1. MoReS2Te2 in Imm2, neutral S-on-Re antisite, 24-atom cell, from the pure elements: MACE-MPA-0 (machine-learned potential) formation energy 2.49 eV